Q: What does DD-PBE0 on HSE06 geometries give for a nitrogen–hydrogen defect pair (N_{B}–H_{i}) in hexagonal BN (lattice parameters fixed at measured values, defect charge 0, total spin 1/2, approximate point group Cs)?
A: The net spin on all the B atoms is 0.14 electrons, the net spin on all the H atoms is 0.01 electrons and the net spin on all the N atoms is 0.85 electrons.